Computed values

Compound, Symmetry, Functional, Net magnetic moment [μB per atom]
O₄TaTi, Cmmm, DFT-LDA, 0.00